First-principles data

SnGe<sub>11</sub>Si<sub>2</sub> [R3m, rhombohedral] was studied in MACE-MPA-0 (machine-learned potential), where its enthalpy of formation equals 0.03 eV atom⁻¹.
Within PBEsol, NiMnCoFe [P2/m, monoclinic] (remark: not the ground state) is found to have an enthalpy of formation of 0.06 eV atom⁻¹.
Within TPSS, In<sub>7</sub>Cd [Fm-3m, cubic] is found to have an enthalpy of formation of 0.01 eV atom⁻¹.
Within r2SCAN, Ni<sub>7</sub>Mn [P-6m2, hexagonal] is found to have an enthalpy of formation of -0.06 eV atom⁻¹.
Within optB86b-vdW, kesterite SnZnCu<sub>2</sub>Se<sub>4</sub> [I-4, tetragonal] (remark: doubtful: it includes the strain energy of another functional's geometry) is found to have an enthalpy of formation of -0.37 eV atom⁻¹. Experimentally, it has a formation enthalpy of -391.91 kJ/mol (298 K, calorimetry from elements).
TlWOCl<sub>4</sub> [C2/m, monoclinic] was studied in mBEEF (remark: doubtful: it includes the strain energy of another functional's geometry), where its enthalpy of formation equals -1.26 eV atom⁻¹.
CdTeMoO<sub>6</sub> [P2<sub>1</sub>2<sub>1</sub>2, orthorhombic] was studied in r2SCAN+rVV10, where its enthalpy of formation equals -1.68 eV atom⁻¹.
Mo<sub>3</sub>W<sub>4</sub> [R-3m, rhombohedral] was studied in HSE06, where its enthalpy of formation equals 0.00 eV atom⁻¹.
Within r2SCAN, Co7PdNi2 [P3m1] is found to have an enthalpy of formation of 0.03 eV atom⁻¹.
Within PET-OMat-S (machine-learned potential), FeLaMg<sub>2</sub>Ba [Imma, orthorhombic] (Imma order) is found to have an enthalpy of formation of 0.14 eV atom⁻¹.
Sn<sub>4</sub>HgPt<sub>3</sub>Ba<sub>2</sub> [P-4m2, tetragonal] was studied in AM05, where its enthalpy of formation equals -0.70 eV atom⁻¹.
Within r2SCAN, Al<sub>5</sub>Ir<sub>4</sub>Ge [Cmmm, orthorhombic] is found to have an enthalpy of formation of -0.64 eV atom⁻¹.
GaPtW<sub>4</sub>S<sub>8</sub> [F-43m, cubic] was studied in PET-OMat-S (machine-learned potential), where its enthalpy of formation equals -0.45 eV atom⁻¹.
Within r2SCAN, PbSiAs<sub>2</sub> [I-42d, tetragonal] is found to have an enthalpy of formation of -0.02 eV atom⁻¹.
SnSr<sub>6</sub>O<sub>8</sub> [Fm-3m, cubic] was studied in LDA, where its enthalpy of formation equals -3.03 eV atom⁻¹.
Within PET-MAD-S 1.6 (machine-learned potential), In2Ga2PAs3 [F-43m] is found to have an enthalpy of formation of -0.38 eV atom⁻¹.
WTa<sub>3</sub> [Immm, orthorhombic] was studied in PET-OMat-S (machine-learned potential), where its enthalpy of formation equals -0.06 eV atom⁻¹.
PtTi<sub>5</sub> [Cmmm, orthorhombic] was studied in PET-MAD-S 1.6 (machine-learned potential), where its enthalpy of formation equals -0.38 eV atom⁻¹.
WTi<sub>5</sub> [Amm2, orthorhombic] was studied in HSE06 (remark: doubtful: it includes the strain energy of another functional's geometry), where its enthalpy of formation equals 0.10 eV atom⁻¹.
CaK<sub>2</sub>I<sub>4</sub> [I4/mmm, tetragonal] was studied in PET-MAD-S 1.6+D3(BJ) (machine-learned potential), where its enthalpy of formation equals -1.93 eV atom⁻¹.
Within mBEEF, Ga<sub>4</sub>Ni<sub>5</sub>Mn [P4/mmm, tetragonal] (remark: doubtful: it includes the strain energy of another functional's geometry) is found to have an enthalpy of formation of -0.42 eV atom⁻¹.
Within r2SCAN+rVV10, Al<sub>6</sub>C<sub>3</sub>N<sub>2</sub> [R-3m, rhombohedral] (remark: doubtful: it includes the strain energy of another functional's geometry) is found to have an enthalpy of formation of -0.70 eV atom⁻¹.
MoZnSe<sub>4</sub> [P2/c, monoclinic] was studied in PBEsol, where its enthalpy of formation equals -0.22 eV atom⁻¹.
ordered Ag<sub>4</sub>Al<sub>1.5</sub>Ga<sub>1.5</sub> [Pm, monoclinic] (Pm order with 42% unlike pairs) was studied in BLYP (remark: doubtful: it includes the strain energy of another functional's geometry), where its enthalpy of formation equals 0.07 eV atom⁻¹.